monoclinic Cd3S2Se (Cm) by DFT (PBEsol) => orientationally averaged effective hole mass (harmonic average) 0.273 m₀
monoclinic Zn2Mg3O5 (C2/m), ε_biax = -0.8% in the (001) plane by PBE+D4 (remark: doubtful) => orientationally averaged effective hole mass (harmonic average) 0.978 m₀
SnGeS2 (Pmn21) by rev-vdW-DF2 => orientationally averaged effective hole mass (harmonic average) 0.321 m₀
trigonal Zn5MgS6 (P3m1) by DFT (PBE) => orientationally averaged effective hole mass (harmonic average) 0.479 m₀
Mg2Cd2Zn3O7 (R3m), +2.4% biaxial strain in the (0001) plane by DFT (PBE) (remark: doubtful: the gap is so narrow that the bands may be inverted) => orientationally averaged effective hole mass (harmonic average) 0.511 m₀
tetragonal GaScP2O8 (P-4), ε_biax = -2% in the (001) plane by DFT (PBE) (remark: doubtful) => orientationally averaged effective hole mass (harmonic average) 5.774 m₀
LaYSc2O6 (P-3m1) by DFT (PBEsol) (remark: doubtful) => orientationally averaged effective hole mass (harmonic average) 1.616 m₀
tetragonal SnMg2SiN4 (I-4), ε_biax = -2% in the (001) plane by DFT (PBEsol) => orientationally averaged effective hole mass (harmonic average) 1.196 m₀, energy difference ΔE with respect to the unstrained lattice 4.885 meV/atom, average in-plane stress (tensile positive) -3.236 GPa
BaPbHf2O6 (P4/mmm), +1.8% shear strain between [100] and [001] by DFT (PBEsol) (remark: doubtful) => orientationally averaged effective hole mass (harmonic average) 1.504 m₀
Mg2CdO3 (C2/m), -1.5% biaxial strain in the (100) plane by DFT (LDA) => orientationally averaged effective hole mass (harmonic average) 1.326 m₀, energy difference ΔE with respect to the unstrained lattice 5.091 meV/atom, average in-plane stress (tensile positive) -5.376 GPa
monoclinic Hf3Sn4GeN8 (Pm), ε_biax = +0.5% in the (100) plane by DFT (PBE) => orientationally averaged effective hole mass (harmonic average) 0.610 m₀
orthorhombic AgK2Sb (Cmcm) by mBJ => orientationally averaged effective hole mass (harmonic average) 2.113 m₀
monoclinic PtHfS4 (P2/m) by GLLB-SC => orientationally averaged effective hole mass (harmonic average) 0.570 m₀
trigonal SnSi4C5 (P3m1), [1-100], [11-20] shear strain component = +2.25% by GFN1-xTB (tight binding) => orientationally averaged effective hole mass (harmonic average) 1.179 m₀, energy difference ΔE with respect to the unstrained lattice 2.531 meV/atom, stress in shear 3.092 GPa
cubic SbRb3 (Fm-3m) by PBE+D3(BJ) => orientationally averaged effective hole mass (harmonic average) 0.844 m₀
tetragonal Ga4InP5 (I-4) by DFT (LDA) => orientationally averaged effective hole mass (harmonic average) 0.186 m₀
Ag4I3Cl (Pm-3m) by PBE+D3 => orientationally averaged effective hole mass (harmonic average) 0.419 m₀
hexagonal AlGaIn2S6 (P-6m2) by PBE+D3(BJ)-ATM => orientationally averaged effective hole mass (harmonic average) 0.844 m₀, Hill-averaged shear modulus G_H 29.79 GPa, Young's modulus E in the Hill approximation 79.56 GPa, elastic stiffness c11 114.5 GPa, elastic stiffness c12 81.02 GPa
TiSi2O6 (C222) by GLLB-SC (remark: doubtful) => orientationally averaged effective hole mass (harmonic average) 2.745 m₀
ZrSiC2 (P3m1), +1.6% biaxial strain in the (0001) plane by DFT (LDA) => orientationally averaged effective hole mass (harmonic average) 1.407 m₀
rhombohedral Hf4S7Se (R3m) by RPBE => orientationally averaged effective hole mass (harmonic average) 0.465 m₀
Bi2BrICl4, atomically thin sheet, biaxial strain ε_∥ = +1% by DFT (PBEsol) => orientationally averaged effective hole mass (harmonic average) 2.908 m₀, energy difference ΔE with respect to the unstrained lattice 0.371 meV/atom, average in-plane stress σ_2D (+ tensile, − compressive) 0.164 N/m
orthorhombic HfGeO4 (Cmmm) by DFT (PBE) => orientationally averaged effective hole mass (harmonic average) 1.738 m₀, Hill-averaged shear modulus G_H 110.2 GPa, Young's modulus E in the Hill approximation 281.0 GPa, v_t (polycrystal) 3.773 km s⁻¹, Debye temperature from elastic constants 558.0 K
trigonal Sn2S3Se (P3m1), ε_biax = -1% in the (0001) plane by PBE+D3(BJ) (remark: doubtful: the gap is so narrow that the bands may be inverted) => orientationally averaged effective hole mass (harmonic average) 0.554 m₀